| compound | symmetry | system | functional | remark | result |
|---|---|---|---|---|---|
| gadolinium palladium antimonide GdPdSb | P6₃mc, hexagonal | - | DFT (PBEsol) | - | volume 22.1 A^3/atom |
| C1 Hf2 N1(001) | I4₁/amd, tetragonal | 9.1 Å film | DFT (PBEsol) | - | electronic DOS in a window of about ±0.2 eV centered on the Fermi energy 0.172 states/eV per atom |
| ordered Mg₀.₇₅Hg₀.₂₅Se | Pmn2₁, orthorhombic | - | DD-RSH-CAM | - | calculated width of the largest electronic gap close to EF 3.113 eV; calculated highest occupied to lowest unoccupied eigenvalue gap 3.113 eV |
| titanium(II) sulfide | P-6m2, hexagonal | substitutional C impurity at the S site, 1 in 27 | DFT (PBEsol) | - | electronic DOS in a window of about ±0.4 eV centered on the Fermi energy 0.449 states/eV per atom |
| ordered Sn₀.₂Ge₀.₈ | Cm, monoclinic | substitutional Al impurity at the Sn site (site 1 of 2), 1 in 6 | DFT (PBEsol) | - | electronic DOS in a window of about ±0.4 eV centered on the Fermi energy 0.144 states/eV per atom |
| C1 N4 Si2 | Pc, monoclinic | substitutional vanadium impurity at the Si site, 1 in 8 | PBEsol+DMFT | - | maximum dynamically screened moment of a d shell in the paramagnetic state 0.996 μ_B; largest instantaneous d-shell moment m_inst 1.652 μ_B |
| thallium manganese aluminum fluoride TlMnAlF₆ | P312, trigonal | neutral Tl self-interstitial, 27-atom cell, from the pure elements | DFT (LDA) | doubtful: it includes the strain energy of another functional's geometry | energy of formation 1.72 eV |
| C1 N1 Ta2(11-20) | P-6m2, hexagonal | 7.4 Å film | DFT (r2SCAN) | - | electronic DOS in a window of about ±0.2 eV centered on the Fermi energy 0.533 states/eV per atom |
| Au₄Cu₂Zn₃ intermetallic | C2/m, monoclinic | (010) face, 3.8 Å film | HISS | doubtful: it includes the strain energy of another functional's geometry | surface energy 1.20 J/m^2 |
| Ti₃WNi₂ intermetallic | P4/mmm, tetragonal | - | DFT (PBEsol) | without LO-TO splitting | highest-frequency Γ mode without LO–TO splitting 293 cm-1 |
| La₄PdNi intermetallic | P4/mcc, tetragonal | (101) face, 9.5 Å film | WC | - | E_vac − EF 2.09 eV |
| Ag2 Ge1 Hg1 Se4 | I-42m, tetragonal | - | HISS+SOC | - | calculated Eg^dir 0.739 eV |
| Zr₂Ni₂In intermetallic | Cmmm, orthorhombic | (110) face, 3.8 Å film | DFT (r2SCAN) | doubtful | electronic DOS in a window of about ±0.2 eV centered on the Fermi energy 1.283 states/eV per atom |
| CeRuSn intermetallic | C2/m, monoclinic | (010) face, 9.5 Å film | hybrid DFT (HSE06) | - | electronic DOS in a window of about ±0.2 eV centered on the Fermi energy 0.361 states/eV per atom |
| ordered Cr₃Sn₀.₇₅Si₀.₂₅ | Fm-3, cubic | - | MACE-MPA-0 (machine-learned potential) | - | ΔHf 0.15 eV per atom |
| barium cobalt tantalum oxide BaCoTaO₅ | C2/c, monoclinic | (110) face, 10.6 Å film | DFT (PBEsol) | - | magnetization M 0.50 Bohr magnetons per atom |